Computed values

compound & space group & system & method & remark & ΔH$_{f}$ [eV per atom] & experimental value \\
\hline
RuAl2 & I4/mmm & - & revPBE & - & -0.6 & - \\
ordered Cs$_{0.5}$Li$_{0.5}$TaO$_{3}$ & Fm$\bar{3}$m & - & GGA-PBE & doubtful: it includes the strain energy of another functional's geometry & -2.4 & - \\
YScInN$_{3}$ & Imm2 & - & BLYP & - & -1.0 & - \\
Fe$_{3}$Co$_{3}$Ni$_{2}$ & Pmmm & - & r²SCAN & doubtful: it includes the strain energy of another functional's geometry & -0.1 & - \\
WC-type MoN & - & - & PBE+D3(BJ) & - & -0.4 & MoN (phase not stated): formation enthalpy -70 kJ/mol \\
Ga$_{3}$P$_{2}$As & P3m1 & - & PET-OMat-S (machine-learned potential) & - & -0.4 & - \\
ordered Ba$_{0.5}$Sr$_{0.5}$Pd$_{2}$As$_{2}$ & C2/m & - & GGA-PBE & - & -0.8 & - \\
In$_{2}$Ga$_{2}$PBi$_{3}$ & Pmm2 & - & PBE+D3(BJ) & doubtful: it includes the strain energy of another functional's geometry & 0.0 & - \\
CsLiZnF4 & P4/mmm & - & GGA-PBE & - & -2.5 & - \\
Zr4Si3Ge & P2/m & - & SCAN & doubtful: it includes the strain energy of another functional's geometry & -0.6 & - \\
TaSiC$_{2}$ & P6$_{3}$mc & - & GGA-PBEsol & - & 0.1 & - \\
CaCo$_{2}$CO & Fmmm & - & GGA-PBE & - & -0.4 & - \\
C$_{3}$Si$_{5}$ & P3m1 & - & DFT-LDA & doubtful: it includes the strain energy of another functional's geometry & 0.2 & - \\
ScNbO4 & P-4m2 & - & GGA-PBE & doubtful: it includes the strain energy of another functional's geometry & -2.9 & - \\
GeSSe & P3m1 & - & DFT-LDA & doubtful: it includes the strain energy of another functional's geometry & -0.2 & - \\
ordered Hf$_{0.5}$Zr$_{0.5}$Se$_{2}$ & Cmmm & - & GGA-PBEsol & - & -1.2 & - \\
Lu$_{2}$Zn$_{17}$ & R$\bar{3}$m & - & GGA-PBE & - & -0.2 & - \\
GaNbO4 & Cmmm & - & MACE-MPA-0 (machine-learned potential) & - & -2.4 & - \\
HfZrTi2O8 & Pmmm & - & GGA-PBE & - & -3.2 & - \\
Cs$_{5}$RbBr$_{6}$ & P2/m & - & GGA-PBE & - & -1.8 & - \\
LiEuPdSi$_{2}$ & P4/nmm & - & PBE+U & - & -0.5 & - \\
Ag$_{6}$GeWS$_{8}$ & Pm & - & r2SCAN+rVV10 & doubtful: it includes the strain energy of another functional's geometry & -0.4 & - \\
ordered In$_{0.25}$Ga$_{0.75}$Te & P3m1 & - & PET-OMAD-S (machine-learned potential) & doubtful: it includes the strain energy of another functional's geometry & -0.3 & - \\
ordered Ta$_{0.25}$Nb$_{0.75}$O$_{2}$ & C2/m & - & GGA-PBE & - & -2.6 & - \\
Hf$_{2}$SnO$_{6}$ & P$\bar{3}$m1 & - & GGA-PBEsol & - & -2.9 & - \\
CdNi2O4 & Fd-3m & spins ferromagnetic & WC & doubtful: it includes the strain energy of another functional's geometry & -1.0 & - \\
Ga$_{3}$Al$_{2}$N$_{3}$As$_{2}$ & R3m & - & MACE-MPA-0 (machine-learned potential) & - & -0.4 & - \\
PtNi$_{5}$ & C2/m & - & PBE+rVV10L & doubtful: it includes the strain energy of another functional's geometry & 0.0 & - \\
ZrN & P6$_{3}$/mmc & started as P63/mmc & LAK & - & -1.8 & ZrN (Fm-3m): formation enthalpy -87 kcal/mol, or -1.89 eV/atom (298 K) \\
Sr2HfPbO6 & Pmm2 & - & r²SCAN & doubtful: it includes the strain energy of another functional's geometry & -2.8 & - \\
SnPbSeTe & R3m & - & r²SCAN & doubtful: it includes the strain energy of another functional's geometry & -0.4 & - \\
HfScTi2Si4 & Pm & - & GGA-PBE & doubtful: it includes the strain energy of another functional's geometry & -0.8 & - \\